First-principles data

Within r²SCAN, intermetallic Mn2CoIn in F-43m (remark: not the ground state) is found to have a cell volume per atom of 15 Å³/atom. the cadmium mercury zinc sulfide CdHgZn3S5 in R3m was studied in GGA-PBEsol, where its cell volume per atom equals 21 Å³/atom.